Q: What does PET-MAD-S 1.6 (machine-learned potential) give for the (100) facet of rutile-type palladium difluoride in P4_2/mnm (slab thickness = 4.8 Å)?
A: The γ_surf is 0.72 J m⁻².

Q: What does GGA-PBE give for the (0001) facet of Pt2Sn3 in P6_3/mmc (slab thickness = 13.0 Å) (remark: doubtful: it includes the strain energy of another functional's geometry)?
A: The γ_surf is 0.65 J m⁻².

Q: What does PBE+D3(BJ) give for the (001) surface of AgO in P21/c (5.4 Å film) (remark: doubtful: it includes the strain energy of another functional's geometry)?
A: The γ_surf is 0.86 J m⁻².

Task: estimate the GGA-PBEsol result for the (100) facet of ZrNiSi2 in Pmn2_1 (slab thickness = 3.9 Å) (remark: doubtful: it includes the strain energy of another functional's geometry).
Answer: γ_surf 1.74 J m⁻²

Task: estimate the MACE-MPA-0+D3(BJ) (machine-learned potential) result for the (11-20) facet of Al5P2As3 in R3m (slab thickness = 5.9 Å).
Answer: γ_surf 0.95 J m⁻²

Q: What does DFT-LDA give for the (110) facet of zinc(II) oxide in F-43m (slab thickness = 9.7 Å) (remark: doubtful: it includes the strain energy of another functional's geometry)?
A: The γ_surf is 1.18 J m⁻².

Task: estimate the MACE-MPA-0 (machine-learned potential) result for the (110) surface of MgZnO2 in P4/mmm (8.6 Å film).
Answer: γ_surf 0.68 J m⁻²

Q: What does PET-MAD-S 1.6+D3(BJ) (machine-learned potential) give for the (100) surface of SnGeO4 in Cmmm (9.7 Å film)?
A: The γ_surf is 1.58 J m⁻².

When the (110) surface of InP (F-43m) is measured, the surface energy is 0.86 J/m² ((110) face, fracture surface energy).
Q: What does AM05 give for the (110) facet of zinc blende indium(III) phosphide (slab thickness = 12.5 Å) (remark: doubtful: it includes the strain energy of another functional's geometry)?
A: The γ_surf is 0.61 J m⁻².

Q: What does PET-MAD-S 1.6 (machine-learned potential) give for the (010) surface of Cd2HgS2Se in Cm (8.3 Å film)?
A: The γ_surf is 0.34 J m⁻².

Q: What does GGA-PBE give for the (11-20) facet of chromium mononitride in P-6m2 (slab thickness = 8.0 Å)?
A: The γ_surf is 2.53 J m⁻².

Task: estimate the GGA-PBEsol result for the (010) facet of Pt4InSb in C2/m (slab thickness = 4.0 Å).
Answer: γ_surf 1.56 J m⁻²

Task: estimate the GGA-PBEsol result for the (101) facet of Ba3Sc2O6 in I4/mmm (slab thickness = 8.1 Å).
Answer: γ_surf 0.74 J m⁻²

Task: estimate the GGA-PBEsol result for the (11-20) facet of NiAs-type IrSn in P6_3/mmc (slab thickness = 6.1 Å) (remark: doubtful: it includes the strain energy of another functional's geometry).
Answer: γ_surf 1.63 J m⁻²

In experiments on Fe (α (bcc), Im-3m), the mean surface energy is 2.2 J/m².
Q: What does MACE-MPA-0 (machine-learned potential) give for the (111) surface of Fe in Fm-3m (5.9 Å film)?
A: The γ_surf is 2.31 J m⁻².

Q: What does r2SCAN meta-GGA give for the (100) facet of Ti2SiGe in C2/m (slab thickness = 6.5 Å) (remark: doubtful: it includes the strain energy of another functional's geometry)?
A: The γ_surf is 1.01 J m⁻².